## water-phase oxidation of Si-H in the SiGe model cluster Si(GeH3)3-H by H2O2 with HF, 3 extra waters included explicitly, relative to the preassociated etchant at 1 M, single-step oxidation path
LC-ωPBE-D3(BJ)/SMD//B3LYP-D4 results
remark: this method missed its lab check; the change with temperature is unreliable
log10 of the pseudo-first-order Eyring rate constant per bond in s⁻¹ at 80 °C and 1 mol/L preassociated etchant: -12.9

## rupture of the Si–N bond of Si(NH2)F2-N(SiH3)2 (a molecular model of silicon nitride) by the OH⁻ anion together with the N(CH3)4⁺ cation in water, 1 M pre-complexed etchant, +3 explicit H2O, associative route
r²SCAN-D4/SMD//B3LYP-D4 results
remark: this method missed its lab check; the change with temperature is unreliable; ωB97M-V's Si-N barriers are far below those from measured etch rates
log10 of the pseudo-first-order Eyring rate constant per bond in s⁻¹ at 80 °C and 1 mol/L preassociated etchant: 4.1

## wet-chemical oxidation of the Ge-Ge bond in the germanium model cluster GeH(GeH3)(OH)-GeH3 by aqueous H2O2 containing HF, stepwise oxidation mechanism, with 3 additional explicit waters, etchant as a preformed complex at 1 M
PBE0-D3(BJ)/SMD//B3LYP-D4 results
remark: this method missed its lab check; the change with temperature is unreliable; ωB97M-V's barriers for Ge and SiGe are far above those from measured etch rates
log10 of the pseudo-first-order Eyring rate constant per bond in s⁻¹ at 80 °C and 1 mol/L preassociated etchant: -6.7

## AlF2(H2O)-NHAl(OH)2(H2O) + H2O2(aq) Al-N bond-cleavage step without O-O scission, on a cluster model of AlN, with 3 extra explicit water molecules and 1 M etchant, route where the new group first attaches to the metal
ωB97M-V/C-PCM//B3LYP-D4 results
remark: this method missed its lab check; the change with temperature is unreliable; the metal has fewer neighbors than in many solids, so may react far more easily than its film; the metal may hold too few waters; ωB97M-V's barriers on metals are below measured ones; forms with a further bridge, which can be much lower, were left out
base-10 logarithm of the per-bond Eyring rate in s⁻¹ at 80 °C and an etchant concentration of 1 mol L⁻¹: 3.7

## reaction of SiH3-SiH3 with H2O in water breaking the Si-Si bond (Si cluster model), 1 further explicit water, in pure water, direct path with no adduct
PBE0-D3(BJ)/SMD//B3LYP-D4 results
remark: this method missed its lab check; the change with temperature is unreliable
log10 of the per-bond transition state theory rate in s⁻¹ at 80 °C in pure H2O: -10.6
log10 of the per-bond transition state theory rate in s⁻¹ at 160 °C in pure H2O: -7.4

## OH⁻-induced splitting of the Si–N bond of the water-solvated silicon nitride cluster Si(NH2)3-NH2, plus 4 explicit H2O, etchant conc. 1 M, proceeding associatively
r²SCAN-D4/SMD//B3LYP-D4 results
remark: this method missed its lab check; the change with temperature is unreliable; ωB97M-V's Si-N barriers are far below those from measured etch rates
base-10 logarithm of the per-bond Eyring rate in s⁻¹ at 80 °C and an etchant concentration of 1 mol L⁻¹: 2.9

## the aqueous cleavage of the Si-O bond of Si(CH3)2(OH)-OSi(OH)3 (a cluster model of a low-k organosilicate) by HF with H3O⁺, 3 further explicit waters, etchant at 1 mol/L, its parts already together, direct path with no adduct
PBE0-D3(BJ)/SMD//B3LYP-D4 results
remark: this method missed its lab check; the change with temperature is unreliable
log10 of the pseudo-first-order Eyring rate constant per bond in s⁻¹ at 80 °C and 1 mol/L preassociated etchant: -0.2

## the aqueous cleavage of the Ge-O bond of Ge(OH)3-OSiH3 (a cluster model of SiGe's oxide) by HF2⁻, 2 further explicit waters, etchant at 1 mol/L, associative path
LC-ωPBE-D3(BJ)/SMD//B3LYP-D4 results
remark: this method missed its lab check; the change with temperature is unreliable
base-10 logarithm of the per-bond Eyring rate in s⁻¹ at 80 °C and an etchant concentration of 1 mol L⁻¹: 4.9

## the aqueous oxidation of the Si-C bond of Si(OH)2F-CH2SiH3 (a cluster model of SiC or SiCO) by HO2⁻, 3 further explicit waters, etchant at 1 mol/L, multistep oxidation
PBE0-D3(BJ)/SMD//B3LYP-D4 results
remark: this method missed its lab check; the change with temperature is unreliable
base-10 logarithm of the per-bond Eyring rate in s⁻¹ at 80 °C and an etchant concentration of 1 mol L⁻¹: -4.1

## aqueous-phase rupture of the Mo–N linkage in MoO2(OH)-NHMoO2OH, a molecular model of surface-oxidised molybdenum nitride, by HF together with H3O⁺, with 3 extra waters treated explicitly, 1 mol L⁻¹ preassembled etchant, metal first coordinates the incoming group
ωB97M-V/C-PCM//B3LYP-D4 results
remark: this method missed its lab check; the change with temperature is unreliable; the metal has fewer neighbors than in many solids, so may react far more easily than its film; the metal may hold too few waters; ωB97M-V's barriers on metals are below measured ones; forms with a further bridge, which can be much lower, were left out
log10 of the pseudo-first-order Eyring rate constant per bond in s⁻¹ at 80 °C and 1 mol/L preassociated etchant: 6.7

## scission of the Sn-O linkage in Sn(OH)3-OGa(OH)2(H2O), a cluster model for an oxide containing In, Ga, Zn or Sn such as IGZO or ITO, by HCl in water, with 3 extra waters treated explicitly, 1 mol L⁻¹ preassembled etchant, metal first coordinates the incoming group
PBE0-D3(BJ)/SMD//B3LYP-D4 results
remark: this method missed its lab check; the change with temperature is unreliable; the metal has fewer neighbors than in many solids, so may react far more easily than its film; the metal may hold too few waters; ωB97M-V's barriers on metals are below measured ones; forms with a further bridge, which can be much lower, were left out
log10 of the pseudo-first-order Eyring rate constant per bond in s⁻¹ at 80 °C and 1 mol/L preassociated etchant: 5.7

## the aqueous cleavage of the Si-N bond of Si(NHSiH3)F2-NHSiH3 (a cluster model of silicon nitride) by HF with HCl, 3 further explicit waters, etchant at 1 mol/L, its parts already together, associative path
PBE0-D3(BJ)/SMD//B3LYP-D4 results
remark: this method missed its lab check; the change with temperature is unreliable; ωB97M-V's Si-N barriers are far below those from measured etch rates
log10 of the pseudo-first-order Eyring rate constant per bond in s⁻¹ at 80 °C and 1 mol/L preassociated etchant: 4.8